Calculated properties

clean RuAl(110), ordered monolayer of the alcohol C10H5F17O (R-OH → RO* + ½ H2, R = 1H,1H,2H,2H-perfluorodecyl) by r2SCAN+rVV10 on rev-vdW-DF2 geometries (remark: not checked against measurements; r2SCAN+rVV10's magnetism here may be an artefact; a small difference, which magnifies errors) → reaction energy per additional molecule as coverage goes from 2.28 to 2.66 nm⁻² (negative if favourable) -1.9 eV, reaction energy per additional molecule as coverage goes from 2.66 to 3.19 nm⁻² (negative if favourable) -2.1 eV
bare rutile SnO2(110), ordered monolayer of the phosphonic acid C6H6F9O3P (R-PO(OH)2 → RPO3H* + H*, R = 1H,1H,2H,2H-perfluorohexyl, H* on a surface anion) by rev-vdW-DF2 (remark: not checked against measurements; sensitive to the slab's thickness; a small difference, which magnifies errors; at one density or more, protons moved, so the layer isn't quite the equation's product) → reaction energy per additional molecule as coverage goes from 1.86 to 2.33 nm⁻² (negative if favourable) -3.6 eV
bare Ag(111), ordered monolayer of the alkyne C12H5F17 (R-C≡CH → RCC* + ½ H2, R = 1H,1H,2H,2H-perfluorodecyl) by r2SCAN+rVV10 on rev-vdW-DF2 geometries (remark: not checked against measurements; a small difference, which magnifies errors) → reaction energy per additional molecule as coverage goes from 2.32 to 2.78 nm⁻² (negative if favourable) -1.4 eV, reaction energy per additional molecule as coverage goes from 2.78 to 3.47 nm⁻² (negative if favourable) -1.5 eV
pristine (-111) facet of monoclinic-phase ZrO2, ordered monolayer of the carboxylic acid C8H8O2 (R-COOH → RCOO* + H*, R = benzyl, H* on a surface anion) by optB88-vdW on rev-vdW-DF2 geometries (remark: not checked against measurements; a small difference, which magnifies errors) → reaction energy per additional molecule as coverage goes from 2.25 to 4.51 nm⁻² (negative if favourable) -1.7 eV
clean Cu(110), ordered monolayer of the thiol C4H10S (R-SH → RS* + ½ H2, R = butyl) by optB88-vdW on rev-vdW-DF2 geometries (remark: not checked against measurements; without the metal adatoms that real thiolates bind; a thicker slab binds a little more weakly; a small difference, which magnifies errors) → reaction energy per additional molecule as coverage goes from 3.72 to 4.46 nm⁻² (negative if favourable) -2.6 eV, reaction energy per additional molecule as coverage goes from 4.46 to 5.58 nm⁻² (negative if favourable) -1.8 eV
bare Co(0001), ordered monolayer of the carboxylic acid C12H22O2 (R-COOH → RCOO* + ½ H2, R = undec-10-enyl) by BEEF-vdW on rev-vdW-DF2 geometries (remark: not checked against measurements; a small difference, which magnifies errors) → reaction energy per additional molecule as coverage goes from 3.81 to 4.76 nm⁻² (negative if favourable) -1.1 eV, reaction energy per additional molecule as coverage goes from 4.76 to 5.44 nm⁻² (negative if favourable) 0.0 eV
bare rutile TiO2(110), ordered monolayer of the sulfonic acid C6H6O3S (R-SO3H → RSO3* + H*, R = phenyl, H* on a surface anion) by r2SCAN+rVV10 on rev-vdW-DF2 geometries (remark: not checked against measurements; sensitive to the slab's thickness; a small difference, which magnifies errors; at one density or more, not every molecule is bonded to the surface; at one density or more, protons moved, so the layer isn't quite the equation's product) → reaction energy per additional molecule as coverage goes from 3.49 to 5.23 nm⁻² (negative if favourable) -0.8 eV
bare tetragonal SrTiO3(001), TiO2-ended, ordered monolayer of the carboxylic acid C7H6O2 (R-COOH → RCOO* + H*, R = phenyl, H* on a surface anion) by optB88-vdW on rev-vdW-DF2 geometries (remark: not checked against measurements; a small difference, which magnifies errors) → reaction energy per additional molecule as coverage goes from 2.20 to 3.30 nm⁻² (negative if favourable) -2.8 eV, reaction energy per additional molecule as coverage goes from 3.30 to 4.95 nm⁻² (negative if favourable) -1.6 eV